Relaxed structures from a DFT study of interstitial C near the interface of SiO2 on 4H-SiC(11-20)

They can include metastable forms and reference structures, such as a clean host or a free molecule. Learned potentials proposed many of the starting structures, and made any amorphous part.

A periodic cell (C81H4O57Si106, charge -2), relaxed in r2SCAN:
248
Lattice="10.6618 0 0 0 10.0772 0 0.455 0.5969 26.1351" pbc="T T T"
C 8.151 2.111 0.55
Si 2.869 0.159 0.634
C 2.877 2.083 0.593
C 4.587 7.097 0.645
Si 6.389 2.806 0.724
C 6.417 4.667 0.718
Si 4.667 5.197 0.674
Si 6.389 7.671 0.74
C 6.458 9.555 0.673
Si 8.159 0.231 0.751
Si 1.077 2.657 0.798
C 0.992 4.549 0.795
Si 9.967 5.369 0.759
C 10.094 7.253 0.75
C 1.156 9.542 0.82
Si 1.21 7.69 0.929
Si 9.057 2.755 2.129
Si 5.499 0.199 2.173
Si 3.756 2.698 2.18
C 3.738 4.578 2.222
Si 7.28 5.251 2.232
Si 3.767 7.728 2.242
Si 9.079 7.79 2.241
C 3.734 9.636 2.209
Si 0.172 0.199 2.255
C 0.161 2.081 2.285
C 5.516 2.085 2.253
C 9.069 4.647 2.256
Si 1.967 5.182 2.289
C 7.309 7.137 2.289
C 9.064 9.677 2.262
C 2.029 7.051 2.402
Si 2.843 0.188 3.747
C 2.834 2.081 3.741
C 8.172 2.112 3.73
C 6.396 9.645 3.746
Si 8.165 0.219 3.771
Si 1.051 2.704 3.802
Si 6.39 2.716 3.771
C 1.055 4.583 3.824
C 6.396 4.6 3.794
Si 4.625 5.218 3.763
Si 9.942 5.233 3.794
C 4.649 7.12 3.784
C 9.954 7.134 3.799
Si 1.072 7.738 3.839
Si 6.418 7.756 3.789
C 1.071 9.63 3.791
Si 0.166 0.186 5.319
Si 5.499 0.192 5.288
C 0.159 2.078 5.336
C 5.496 2.084 5.317
Si 3.719 2.704 5.287
Si 9.046 2.715 5.29
C 3.722 4.594 5.314
C 9.05 4.601 5.333
Si 1.946 5.222 5.338
Si 7.272 5.23 5.32
C 7.284 7.126 5.34
Si 3.732 7.742 5.308
Si 9.054 7.753 5.324
C 3.723 9.632 5.301
C 9.048 9.644 5.318
C 1.954 7.117 5.367
Si 2.825 0.183 6.836
Si 8.152 0.189 6.845
C 2.82 2.079 6.835
C 8.149 2.084 6.843
Si 4.604 5.223 6.849
C 6.376 9.635 6.843
Si 1.042 2.703 6.864
Si 6.372 2.705 6.851
C 1.049 4.591 6.877
C 6.379 4.594 6.866
Si 9.934 5.226 6.861
C 4.61 7.118 6.852
C 9.939 7.123 6.869
Si 1.054 7.744 6.876
Si 6.385 7.747 6.855
C 1.047 9.632 6.865
C 5.475 2.078 8.395
C 10.804 2.079 8.409
Si 3.698 2.699 8.373
Si 9.029 2.705 8.386
C 3.708 4.588 8.393
C 9.039 4.592 8.398
Si 1.933 5.221 8.407
Si 7.263 5.224 8.397
C 1.936 7.116 8.413
C 7.267 7.118 8.397
Si 3.712 7.74 8.378
Si 9.04 7.745 8.395
C 3.703 9.627 8.384
C 9.031 9.633 8.393
Si 0.145 10.263 8.395
Si 5.478 10.26 8.377
C 2.796 2.068 9.904
C 8.128 2.077 9.93
Si 6.352 2.699 9.937
C 1.037 4.587 9.95
C 6.371 4.587 9.94
Si 4.594 5.214 9.927
Si 9.924 5.221 9.929
C 4.601 7.108 9.908
C 9.931 7.115 9.935
Si 1.042 7.741 9.937
Si 6.375 7.74 9.919
C 1.022 9.633 9.94
C 6.354 9.629 9.926
Si 2.801 10.25 9.916
Si 8.133 10.257 9.921
Si 1.021 2.7 9.951
Si 3.671 2.688 11.433
Si 3.703 7.722 11.427
C 5.447 2.075 11.483
C 10.774 2.088 11.515
Si 9.005 2.699 11.469
C 3.697 4.57 11.464
C 9.036 4.587 11.466
Si 1.93 5.219 11.483
Si 7.259 5.216 11.471
C 1.928 7.111 11.47
C 7.28 7.111 11.45
Si 9.048 7.745 11.467
C 3.678 9.611 11.462
C 9.007 9.631 11.464
Si 5.442 10.26 11.458
Si 10.781 10.267 11.473
C 2.729 2.04 12.912
C 4.643 7.041 12.9
C 8.082 2.052 13.008
Si 6.326 2.692 13.041
C 6.372 4.575 13.028
Si 4.59 5.164 13.009
Si 9.939 5.235 12.984
C 9.943 7.117 13.018
Si 1.062 7.748 13.014
Si 6.38 7.743 12.953
C 0.99 9.625 13.012
C 6.301 9.632 12.991
Si 2.757 10.239 12.99
Si 8.078 10.229 12.994
Si 1.012 2.731 13.064
C 1.073 4.627 13.056
Si 3.559 2.596 14.434
Si 3.832 7.685 14.386
Si 8.967 2.733 14.463
C 9.018 4.613 14.498
Si 7.26 5.299 14.518
C 2.057 7.208 14.531
C 7.243 7.158 14.505
Si 9.003 7.703 14.54
C 3.701 9.526 14.484
C 8.976 9.56 14.479
Si 10.686 10.223 14.51
C 5.345 2.039 14.559
C 10.714 2.042 14.593
C 3.711 4.498 14.593
Si 1.979 5.328 14.602
Si 5.43 10.225 14.571
H 8.488 9.943 15.383
H 2.865 2.078 15.628
O 4.72 7.256 15.72
O 0.946 5.057 15.83
O 3.047 9.468 15.819
O 6.173 9.465 15.829
O 5.459 2.682 15.881
O 6.392 5.005 15.879
Si 10 5.31 15.932
O 9.678 6.92 15.869
O 0.55 9.481 15.864
O 8.46 2.331 15.992
O 0.345 2.424 16.004
Si 4.95 4.266 16.01
Si 6.252 7.817 15.951
Si 1.76 8.406 15.96
Si 9.699 2.787 16.973
O 9.604 4.41 17.237
O 1.57 7.585 17.321
O 4.241 4.527 17.426
O 6.852 7.456 17.398
O 9.736 2.042 18.371
Si 1.538 7.694 18.933
Si 6.942 8.035 18.918
Si 4.358 4.158 18.997
O 8.394 8.732 19.077
O 5.637 8.994 19.091
O 3.898 2.651 19.279
O 3.116 7.888 19.264
O 0.422 8.798 19.333
O 5.919 4.228 19.365
O 3.453 10.294 19.62
O 1.153 6.332 19.726
Si 9.24 2.008 19.917
O 3.438 5.139 19.858
Si 4.21 8.913 19.857
O 7.69 2.421 19.989
O 6.793 6.887 20.011
Si 9.65 9.053 20.076
Si 3.194 1.627 20.292
O 1.62 1.961 20.321
O 9.524 0.535 20.45
Si 6.755 3.579 20.596
Si 2.196 5.634 20.769
O 10.027 3.041 20.863
O 7.503 4.811 21.3
Si 0.871 2.892 21.407
O 9.594 8.225 21.433
O 4.446 8.55 21.409
O 1.51 4.368 21.476
Si 6.676 6.19 21.468
O 5.763 3.005 21.695
O 3.698 1.587 21.824
O 5.094 6.032 21.864
O 2.651 6.667 21.938
Si 4.124 7.251 22.336
Si 4.99 2.026 22.695
O 7.123 7.077 22.7
O 1.042 2.201 22.863
O 5.927 0.778 23.042
Si 9.139 8.233 23.014
O 8.131 9.531 23.186
C 8.357 6.712 23.429
O 4.268 7.76 23.868
O 10.481 8.533 23.916
Si 7.265 0.558 23.957
O 8.115 1.939 23.957
O 4.532 2.811 24.022
O 10.067 3.687 24.047
Si 0.888 3.094 24.209
O 2.262 3.983 24.344
O 7.591 4.395 24.52
Si 8.672 3.227 24.771
Si 3.691 3.639 25.118
Si 7.988 5.971 25.084
Si 3.975 8.325 25.363
Si 10.41 9.053 25.424
O 6.519 10.431 25.424
O 4.361 5.074 25.511
O 3.891 9.973 25.471
O 9.515 5.616 25.633
O 1.061 10.027 25.605
O 9.226 10.146 25.581
O 0.798 2.462 25.695
O 7.626 7.578 25.652
O 2.487 7.749 25.744
H 6.03 2.841 25.779
H 1.98 5.528 26.057

A periodic cell (C81H4O57Si106, charge -2), relaxed in r2SCAN:
248
Lattice="10.6618 0 0 0 10.0772 0 0.455 0.5969 26.1351" pbc="T T T"
C 8.123 2.114 0.523
Si 2.836 0.161 0.64
C 2.848 2.086 0.593
C 6.446 9.524 0.609
Si 8.157 0.202 0.698
Si 4.594 5.195 0.729
C 4.574 7.083 0.662
Si 6.366 7.63 0.668
Si 1.046 2.65 0.789
Si 6.351 2.726 0.778
C 0.96 4.543 0.784
C 6.355 4.597 0.825
Si 9.951 5.374 0.789
C 10.084 7.235 0.783
C 1.123 9.537 0.798
Si 1.195 7.689 0.92
Si 9.044 2.739 2.141
Si 0.154 0.183 2.242
Si 5.478 0.15 2.159
Si 3.719 2.675 2.194
C 3.705 4.558 2.246
C 7.292 7.113 2.226
Si 9.074 7.78 2.244
C 3.709 9.621 2.203
C 9.04 9.667 2.229
C 5.484 2.041 2.265
C 0.141 2.067 2.274
C 9.051 4.627 2.275
Si 1.932 5.172 2.296
Si 7.273 5.231 2.314
Si 3.743 7.721 2.26
C 2.01 7.039 2.394
C 2.815 2.063 3.747
C 8.155 2.094 3.725
C 6.38 9.621 3.728
Si 2.822 0.168 3.751
Si 8.15 0.203 3.762
Si 1.032 2.688 3.803
Si 6.374 2.688 3.789
C 1.035 4.568 3.826
C 6.37 4.578 3.818
Si 4.598 5.207 3.786
Si 9.927 5.221 3.814
C 4.631 7.104 3.783
C 9.929 7.122 3.802
Si 1.052 7.728 3.839
Si 6.398 7.739 3.766
C 1.048 9.617 3.78
Si 0.151 0.169 5.316
Si 5.485 0.173 5.291
C 0.147 2.063 5.334
C 5.483 2.065 5.319
Si 3.705 2.688 5.298
Si 9.034 2.699 5.299
C 3.706 4.578 5.321
C 9.035 4.585 5.34
Si 1.931 5.212 5.346
Si 7.26 5.213 5.341
C 7.265 7.109 5.315
Si 3.713 7.731 5.311
Si 9.038 7.743 5.329
C 3.708 9.618 5.299
C 9.031 9.632 5.305
C 1.936 7.104 5.36
Si 2.817 0.173 6.843
Si 8.141 0.172 6.842
C 2.811 2.066 6.839
C 8.141 2.068 6.844
C 4.594 7.105 6.846
Si 6.372 7.735 6.847
C 6.366 9.62 6.836
Si 1.034 2.692 6.87
Si 6.363 2.69 6.859
C 1.041 4.579 6.877
C 6.366 4.579 6.872
Si 4.591 5.21 6.858
Si 9.926 5.214 6.866
C 9.923 7.11 6.865
Si 1.037 7.734 6.873
C 1.035 9.62 6.861
C 5.472 2.064 8.399
C 10.801 2.069 8.411
Si 3.694 2.688 8.381
Si 9.027 2.693 8.389
C 3.701 4.576 8.396
C 9.034 4.581 8.397
Si 1.927 5.21 8.407
Si 7.258 5.214 8.401
C 1.923 7.106 8.405
C 7.255 7.107 8.384
Si 3.701 7.731 8.381
Si 9.028 7.736 8.39
C 3.696 9.616 8.382
C 9.025 9.623 8.391
Si 5.471 10.246 8.376
Si 10.802 10.254 8.402
C 2.796 2.057 9.911
C 8.129 2.068 9.931
Si 6.353 2.689 9.941
C 1.035 4.578 9.949
C 6.373 4.577 9.938
Si 4.594 5.205 9.927
Si 9.921 5.213 9.927
C 4.594 7.097 9.902
C 9.924 7.108 9.928
Si 1.038 7.735 9.935
Si 6.367 7.732 9.911
C 1.022 9.623 9.94
C 6.351 9.62 9.926
Si 2.799 10.237 9.92
Si 8.133 10.252 9.925
Si 1.022 2.691 9.953
Si 3.676 2.681 11.437
C 7.278 7.104 11.439
Si 3.701 7.717 11.421
C 5.451 2.068 11.488
C 10.779 2.08 11.518
Si 9.009 2.692 11.469
C 3.701 4.563 11.463
C 9.04 4.58 11.464
Si 1.934 5.213 11.481
Si 7.262 5.209 11.463
C 1.926 7.104 11.466
Si 9.048 7.74 11.463
C 3.681 9.604 11.467
C 9.01 9.624 11.464
Si 5.446 10.254 11.467
Si 10.784 10.259 11.472
C 2.737 2.035 12.919
C 4.648 7.037 12.893
Si 6.387 7.74 12.944
C 8.086 2.045 13.005
Si 6.33 2.686 13.045
C 6.378 4.568 13.022
Si 4.597 5.16 13.002
Si 9.95 5.23 12.975
C 9.947 7.113 13.011
Si 1.065 7.746 13.008
C 0.998 9.621 13.017
C 6.312 9.627 12.998
Si 2.768 10.236 12.998
Si 8.087 10.221 12.996
Si 1.02 2.726 13.067
C 1.083 4.622 13.055
Si 3.567 2.593 14.439
Si 8.974 2.731 14.449
Si 3.842 7.681 14.379
C 9.034 4.611 14.488
Si 7.28 5.294 14.499
C 2.065 7.206 14.526
C 7.254 7.152 14.496
Si 9.011 7.704 14.529
C 3.714 9.522 14.489
C 8.988 9.559 14.485
Si 10.7 10.216 14.518
C 5.353 2.033 14.57
C 10.72 2.037 14.595
C 3.723 4.496 14.59
Si 1.991 5.325 14.594
Si 5.443 10.218 14.577
H 8.502 9.936 15.392
H 2.868 2.086 15.636
O 4.733 7.241 15.713
O 0.959 5.058 15.828
O 6.182 9.448 15.839
O 3.067 9.455 15.832
O 5.457 2.687 15.896
O 6.424 4.997 15.864
Si 10.013 5.316 15.917
O 9.69 6.925 15.862
Si 6.265 7.799 15.942
O 0.567 9.47 15.875
O 8.454 2.343 15.98
O 0.343 2.427 16.008
Si 4.973 4.28 15.991
Si 1.779 8.397 15.958
Si 9.69 2.809 16.952
O 9.606 4.43 17.228
O 1.629 7.572 17.331
O 4.305 4.611 17.415
O 6.863 7.421 17.398
O 9.7 2.075 18.357
O 8.465 8.913 18.847
Si 1.619 7.787 18.93
Si 7.052 8.106 18.858
Si 4.457 4.302 18.985
O 5.736 9.026 19.076
O 3.88 2.851 19.314
O 3.175 8.077 19.254
O 0.492 8.907 19.254
O 6.024 4.315 19.351
O 3.688 10.463 19.624
O 1.285 6.472 19.82
Si 9.27 2.091 19.912
O 3.643 5.368 19.855
Si 4.323 9.025 19.854
Si 9.688 9.178 19.899
O 7.717 2.465 20.081
O 7.073 7.061 20.074
Si 3.245 1.75 20.28
O 1.647 1.946 20.299
O 9.582 0.615 20.436
Si 6.819 3.688 20.615
O 10.103 3.155 20.789
Si 2.364 5.725 20.786
O 9.486 8.267 21.186
Si 0.94 2.961 21.343
O 7.671 4.874 21.279
O 1.695 4.385 21.37
O 4.552 8.645 21.406
Si 7.038 6.339 21.524
O 5.783 3.208 21.73
O 3.694 1.773 21.829
O 2.919 6.647 21.993
O 5.505 6.284 22.064
Si 4.326 7.356 22.371
Si 4.996 2.186 22.681
O 7.87 7.049 22.685
Si 8.919 8.293 22.715
O 1.01 2.304 22.823
O 5.909 0.909 22.985
O 8.036 9.608 23.094
O 0.433 7.027 23.658
Si 7.222 0.655 23.911
O 8.073 2.044 23.923
O 4.387 7.871 23.899
C 10.301 8.008 23.857
O 4.559 2.9 24.047
O 10.047 3.78 24.059
Si 0.869 3.159 24.191
O 2.255 4.018 24.341
O 7.605 4.572 24.438
Si 8.652 3.31 24.755
Si 3.661 3.669 25.137
Si 3.976 8.351 25.386
Si 10.371 8.974 25.391
O 6.505 10.457 25.367
O 4.346 5.097 25.536
Si 7.783 5.798 25.518
O 7.453 7.415 25.47
O 3.895 9.993 25.486
O 9.189 10.112 25.505
O 1.015 9.987 25.571
O 0.774 2.479 25.658
O 9.382 5.64 25.717
O 2.502 7.756 25.747
H 6.035 2.883 25.75
H 1.931 5.541 26.044

A periodic cell (C81H4O57Si106, charge -1, net moment 1 μB), relaxed in r2SCAN:
248
Lattice="10.6618 0 0 0 10.0772 0 0.455 0.5969 26.1351" pbc="T T T"
C 8.154 2.114 0.543
Si 2.871 0.162 0.629
C 2.878 2.086 0.589
C 4.592 7.101 0.637
Si 6.391 2.801 0.72
C 6.426 4.674 0.7
Si 4.663 5.202 0.669
Si 6.393 7.678 0.738
C 6.459 9.56 0.675
Si 8.161 0.234 0.751
Si 1.078 2.659 0.794
C 0.995 4.552 0.79
Si 9.971 5.371 0.758
C 10.096 7.255 0.751
C 1.158 9.544 0.817
Si 1.214 7.693 0.927
Si 9.061 2.757 2.128
Si 5.5 0.204 2.176
C 5.519 2.091 2.247
Si 3.757 2.7 2.176
C 3.744 4.581 2.217
Si 7.286 5.256 2.234
Si 3.769 7.731 2.24
Si 9.082 7.793 2.242
C 3.736 9.639 2.205
Si 0.174 0.201 2.254
C 0.163 2.083 2.282
C 9.071 4.65 2.253
Si 1.971 5.184 2.285
C 7.31 7.141 2.284
C 9.066 9.68 2.259
C 2.033 7.054 2.399
Si 2.845 0.191 3.746
C 2.838 2.084 3.738
C 8.175 2.115 3.726
C 6.398 9.648 3.745
Si 8.168 0.222 3.77
Si 1.054 2.706 3.8
Si 6.393 2.718 3.77
C 1.059 4.585 3.82
C 6.397 4.602 3.787
Si 4.627 5.221 3.761
Si 9.946 5.235 3.793
C 4.652 7.122 3.78
C 9.957 7.136 3.797
Si 1.076 7.74 3.836
Si 6.42 7.759 3.789
C 1.072 9.631 3.789
Si 0.168 0.189 5.318
Si 5.5 0.194 5.288
C 0.162 2.08 5.333
C 5.499 2.086 5.314
Si 3.721 2.706 5.285
Si 9.05 2.716 5.289
C 3.724 4.596 5.311
C 9.053 4.602 5.33
Si 1.948 5.223 5.337
Si 7.276 5.231 5.317
C 7.287 7.128 5.336
Si 3.734 7.744 5.306
Si 9.057 7.754 5.322
C 3.725 9.634 5.299
C 9.049 9.646 5.316
C 1.957 7.119 5.365
Si 2.827 0.186 6.835
Si 8.155 0.192 6.845
C 2.823 2.081 6.833
C 8.154 2.086 6.842
Si 4.607 5.224 6.847
C 4.612 7.119 6.849
C 6.378 9.636 6.843
Si 1.045 2.705 6.864
Si 6.376 2.707 6.85
C 1.051 4.593 6.875
C 6.382 4.595 6.862
Si 9.937 5.227 6.86
C 9.942 7.124 6.867
Si 1.056 7.745 6.876
Si 6.387 7.746 6.853
C 1.049 9.634 6.864
C 0.146 2.081 8.41
C 5.48 2.08 8.395
Si 3.702 2.7 8.373
Si 9.032 2.705 8.387
C 3.711 4.589 8.391
C 9.041 4.594 8.397
Si 1.935 5.222 8.406
Si 7.265 5.223 8.395
C 1.939 7.118 8.412
C 7.27 7.119 8.394
Si 3.715 7.739 8.376
Si 9.044 7.744 8.393
C 3.705 9.628 8.383
C 9.034 9.634 8.391
Si 0.149 10.264 8.394
Si 5.481 10.262 8.378
C 2.801 2.07 9.904
C 8.133 2.078 9.931
Si 6.357 2.699 9.938
C 1.041 4.588 9.949
C 6.372 4.588 9.939
Si 4.596 5.215 9.928
Si 9.928 5.22 9.93
C 4.603 7.109 9.906
C 9.934 7.116 9.934
Si 1.043 7.741 9.937
Si 6.378 7.739 9.919
C 1.025 9.633 9.94
C 6.358 9.629 9.925
Si 2.804 10.254 9.916
Si 8.135 10.259 9.922
Si 1.026 2.701 9.952
Si 3.674 2.689 11.436
Si 3.707 7.721 11.429
C 5.452 2.075 11.485
C 10.778 2.089 11.517
Si 9.008 2.7 11.472
C 3.7 4.571 11.466
C 9.038 4.588 11.467
Si 1.932 5.218 11.484
Si 7.261 5.216 11.473
C 1.932 7.113 11.469
C 7.283 7.112 11.451
Si 9.053 7.743 11.468
C 3.682 9.612 11.46
C 9.01 9.631 11.464
Si 5.448 10.26 11.456
Si 10.786 10.267 11.477
C 2.733 2.041 12.914
C 4.645 7.041 12.901
C 8.087 2.054 13.011
Si 6.332 2.694 13.044
C 6.376 4.576 13.03
Si 4.594 5.163 13.012
Si 9.941 5.235 12.987
C 9.946 7.118 13.019
Si 1.064 7.748 13.015
Si 6.38 7.742 12.955
C 0.993 9.625 13.014
C 6.303 9.634 12.991
Si 2.759 10.239 12.99
Si 8.081 10.232 12.995
Si 1.017 2.732 13.068
C 1.075 4.628 13.057
Si 3.562 2.596 14.438
Si 3.833 7.685 14.387
Si 8.971 2.733 14.468
C 9.021 4.612 14.502
Si 7.264 5.298 14.522
C 2.058 7.209 14.531
C 7.246 7.159 14.506
Si 9.007 7.702 14.545
C 3.705 9.526 14.482
C 8.978 9.559 14.478
Si 10.688 10.225 14.512
C 5.35 2.041 14.564
C 10.719 2.043 14.596
C 3.713 4.499 14.594
Si 1.981 5.328 14.606
Si 5.434 10.225 14.576
H 8.489 9.942 15.381
H 2.867 2.077 15.631
O 4.72 7.257 15.721
O 0.949 5.055 15.834
O 3.046 9.473 15.812
O 6.176 9.465 15.832
O 5.463 2.685 15.883
O 6.394 5.008 15.882
Si 10.003 5.306 15.939
O 9.678 6.917 15.874
O 0.55 9.481 15.866
O 8.464 2.326 15.996
O 0.349 2.42 16.009
Si 4.952 4.269 16.014
Si 6.252 7.816 15.952
Si 1.761 8.409 15.959
Si 9.703 2.779 16.979
O 9.608 4.403 17.243
O 1.569 7.591 17.322
O 4.244 4.529 17.43
O 6.843 7.453 17.403
O 9.735 2.026 18.376
Si 1.538 7.679 18.932
Si 6.928 8.042 18.915
Si 4.357 4.144 18.996
O 8.387 8.726 19.08
O 5.625 9.001 19.092
O 3.926 2.624 19.262
O 3.116 7.864 19.269
O 5.917 4.237 19.376
O 0.418 8.776 19.354
O 3.415 10.278 19.619
O 1.147 6.313 19.714
Si 9.237 1.989 19.92
O 3.424 5.098 19.875
Si 4.195 8.91 19.853
O 7.686 2.406 19.99
O 6.784 6.905 20.025
Si 9.642 9.037 20.075
Si 3.192 1.624 20.278
O 1.625 1.989 20.307
O 9.519 0.515 20.465
Si 6.757 3.568 20.592
Si 2.182 5.621 20.768
O 10.016 3.022 20.874
O 7.504 4.809 21.296
Si 0.865 2.891 21.407
Si 6.641 6.168 21.449
O 9.56 8.193 21.438
O 4.438 8.553 21.408
O 1.474 4.379 21.497
O 5.767 3.011 21.701
O 3.697 1.587 21.811
O 5.071 6.036 21.86
O 2.631 6.669 21.931
Si 4.099 7.256 22.33
Si 4.98 2.03 22.689
O 7.116 7.002 22.717
O 1.045 2.192 22.861
O 5.918 0.783 23.043
Si 9.133 8.276 23.011
O 8.093 9.519 23.199
C 8.27 6.765 23.485
O 8.124 1.936 23.949
O 4.265 7.759 23.862
O 10.457 8.522 23.926
Si 7.246 0.574 23.965
O 4.529 2.812 24.018
O 10.074 3.695 24.037
Si 0.895 3.093 24.203
O 2.263 3.988 24.34
O 7.61 4.399 24.497
Si 8.684 3.224 24.765
Si 3.69 3.642 25.113
Si 7.952 5.94 25.162
Si 3.974 8.329 25.357
Si 10.41 9.057 25.437
O 6.513 10.443 25.43
O 4.366 5.076 25.504
O 3.891 9.976 25.465
O 9.51 5.622 25.633
O 1.059 10.031 25.6
O 9.22 10.145 25.577
O 0.796 2.465 25.69
O 7.641 7.583 25.652
O 2.488 7.752 25.74
H 6.036 2.853 25.764
H 1.982 5.531 26.052

A periodic cell (C81H4O57Si106), relaxed in r2SCAN:
248
Lattice="10.6618 0 0 0 10.0772 0 0.455 0.5969 26.1351" pbc="T T T"
C 8.125 2.12 0.523
Si 2.844 0.165 0.632
C 2.849 2.087 0.588
C 6.448 9.526 0.615
Si 8.149 0.216 0.707
Si 4.593 5.196 0.722
C 4.581 7.086 0.655
Si 6.373 7.633 0.665
Si 1.045 2.645 0.78
Si 6.352 2.731 0.773
C 0.961 4.54 0.789
C 6.358 4.604 0.823
Si 9.951 5.364 0.801
C 10.092 7.23 0.794
C 1.133 9.531 0.8
Si 1.215 7.683 0.926
Si 9.042 2.738 2.142
Si 0.154 0.185 2.246
Si 5.478 0.158 2.168
Si 3.72 2.677 2.189
C 3.709 4.56 2.245
C 7.295 7.116 2.228
C 3.709 9.624 2.204
C 9.04 9.669 2.232
C 5.484 2.046 2.261
C 0.141 2.067 2.272
C 9.049 4.628 2.278
Si 1.937 5.17 2.299
Si 7.272 5.232 2.315
Si 3.752 7.72 2.256
Si 9.072 7.781 2.258
C 2.019 7.038 2.398
C 2.814 2.067 3.743
C 8.153 2.096 3.725
C 6.382 9.623 3.73
Si 2.825 0.174 3.754
Si 8.15 0.204 3.763
Si 1.032 2.689 3.803
Si 6.371 2.69 3.787
C 1.037 4.57 3.826
C 6.37 4.579 3.819
Si 4.599 5.206 3.788
Si 9.93 5.22 3.817
C 4.638 7.106 3.782
C 9.937 7.122 3.804
Si 1.059 7.727 3.84
Si 6.403 7.739 3.772
C 1.051 9.617 3.78
Si 0.152 0.175 5.319
Si 5.483 0.173 5.289
C 0.145 2.066 5.331
C 5.48 2.066 5.318
Si 3.702 2.689 5.296
Si 9.033 2.7 5.298
C 3.705 4.58 5.322
C 9.036 4.586 5.339
Si 1.931 5.21 5.347
Si 7.26 5.214 5.342
C 7.272 7.111 5.318
Si 3.719 7.73 5.314
Si 9.042 7.741 5.33
C 3.708 9.619 5.297
C 9.032 9.632 5.306
C 1.942 7.105 5.362
Si 2.813 0.173 6.841
Si 8.141 0.179 6.845
C 2.809 2.067 6.836
C 8.139 2.072 6.841
C 4.6 7.106 6.848
Si 6.374 7.733 6.849
C 6.366 9.621 6.836
Si 1.031 2.692 6.869
Si 6.362 2.692 6.859
C 1.036 4.58 6.878
C 6.367 4.581 6.871
Si 4.593 5.211 6.86
Si 9.924 5.215 6.87
C 9.929 7.112 6.866
Si 1.043 7.733 6.879
C 1.035 9.621 6.859
C 5.469 2.068 8.396
C 10.798 2.07 8.409
Si 3.691 2.69 8.379
Si 9.022 2.695 8.39
C 3.7 4.578 8.394
C 9.031 4.583 8.399
Si 1.925 5.212 8.411
Si 7.256 5.213 8.402
C 1.93 7.107 8.408
C 7.261 7.108 8.386
Si 3.705 7.729 8.38
Si 9.035 7.735 8.396
C 3.695 9.617 8.381
C 9.024 9.624 8.386
Si 5.471 10.25 8.38
Si 10.801 10.254 8.397
C 2.793 2.062 9.906
C 8.125 2.069 9.928
Si 6.35 2.691 9.942
C 1.034 4.58 9.948
C 6.365 4.579 9.939
Si 4.59 5.207 9.931
Si 9.922 5.213 9.931
C 4.597 7.101 9.903
C 9.928 7.108 9.929
Si 1.037 7.734 9.938
Si 6.371 7.731 9.917
C 1.018 9.625 9.938
C 6.352 9.621 9.921
Si 2.797 10.246 9.92
Si 8.128 10.251 9.923
Si 1.019 2.693 9.955
Si 3.671 2.683 11.439
C 7.281 7.107 11.444
Si 3.705 7.716 11.429
C 5.447 2.069 11.485
C 10.775 2.084 11.515
Si 9.005 2.695 11.469
C 3.698 4.565 11.464
C 9.036 4.582 11.462
Si 1.931 5.213 11.484
Si 7.259 5.21 11.471
C 1.93 7.107 11.465
Si 9.051 7.739 11.466
C 3.679 9.606 11.459
C 9.008 9.626 11.46
Si 5.444 10.255 11.459
Si 10.783 10.262 11.479
C 2.734 2.037 12.916
C 4.647 7.038 12.897
C 8.084 2.051 13.002
Si 6.33 2.69 13.045
C 6.376 4.572 13.024
Si 4.595 5.16 13.008
Si 9.946 5.234 12.979
C 9.948 7.117 13.011
Si 1.067 7.746 13.013
Si 6.381 7.741 12.951
C 0.995 9.623 13.015
C 6.304 9.632 12.991
Si 2.761 10.236 12.992
Si 8.082 10.231 12.993
Si 1.017 2.728 13.066
C 1.077 4.624 13.054
Si 3.563 2.595 14.442
Si 3.841 7.682 14.386
Si 8.972 2.734 14.452
C 9.03 4.614 14.488
Si 7.277 5.299 14.505
C 2.064 7.207 14.527
C 7.253 7.158 14.497
Si 9.012 7.706 14.536
C 3.713 9.523 14.481
C 8.982 9.561 14.475
Si 10.693 10.221 14.518
C 5.351 2.04 14.572
C 10.719 2.04 14.591
C 3.717 4.498 14.589
Si 1.986 5.327 14.602
Si 5.441 10.222 14.582
H 8.49 9.938 15.38
H 2.863 2.08 15.634
O 4.732 7.25 15.719
O 0.954 5.061 15.831
O 3.053 9.473 15.809
O 6.184 9.455 15.835
O 5.456 2.693 15.889
O 6.418 5.005 15.866
Si 10.008 5.319 15.924
O 9.688 6.928 15.864
O 0.556 9.469 15.87
O 8.453 2.34 15.977
O 0.341 2.435 15.998
Si 4.968 4.285 15.996
Si 6.265 7.806 15.95
Si 1.774 8.403 15.957
Si 9.69 2.809 16.951
O 9.598 4.428 17.229
O 1.634 7.581 17.329
O 4.298 4.612 17.417
O 6.867 7.436 17.405
O 9.711 2.071 18.353
Si 1.638 7.779 18.929
Si 7.057 8.12 18.864
O 8.482 8.906 18.863
Si 4.459 4.283 18.984
O 5.746 9.048 19.086
O 3.203 8.034 19.248
O 3.927 2.809 19.29
O 0.52 8.909 19.269
O 6.026 4.333 19.352
O 3.631 10.43 19.629
O 1.284 6.468 19.818
Si 4.323 9.018 19.849
Si 9.272 2.098 19.905
O 3.627 5.317 19.876
Si 9.714 9.195 19.891
O 7.715 2.462 20.066
O 7.078 7.079 20.089
Si 3.241 1.745 20.261
O 1.649 1.991 20.277
O 9.594 0.625 20.438
Si 6.82 3.682 20.603
O 10.092 3.161 20.795
Si 2.355 5.716 20.79
O 9.524 8.306 21.214
Si 0.931 2.973 21.341
O 7.67 4.867 21.281
O 1.659 4.409 21.416
O 4.559 8.642 21.404
Si 7.02 6.322 21.514
O 5.79 3.2 21.724
O 3.684 1.775 21.815
O 2.906 6.654 21.994
O 5.496 6.274 22.068
Si 4.321 7.354 22.361
Si 4.981 2.191 22.665
O 7.86 7.037 22.686
Si 8.845 8.307 22.673
O 1.003 2.291 22.819
O 5.886 0.909 22.992
O 8.022 9.62 23.113
O 0.429 7.135 23.614
Si 7.191 0.675 23.916
O 8.072 2.042 23.93
O 4.387 7.868 23.894
C 10.277 8.014 23.855
O 4.551 2.905 24.037
O 10.053 3.787 24.063
Si 0.87 3.148 24.183
O 2.244 4.023 24.347
O 7.614 4.579 24.442
Si 8.655 3.311 24.749
Si 3.659 3.672 25.126
Si 3.982 8.351 25.376
O 6.499 10.466 25.381
O 4.343 5.099 25.536
Si 7.791 5.801 25.52
O 7.49 7.43 25.469
Si 10.37 8.991 25.47
O 3.896 9.992 25.484
O 9.183 10.102 25.52
O 1.014 9.992 25.579
O 0.772 2.469 25.654
H 6.036 2.891 25.743
O 9.399 5.669 25.703
O 2.501 7.756 25.74
H 1.933 5.538 26.048
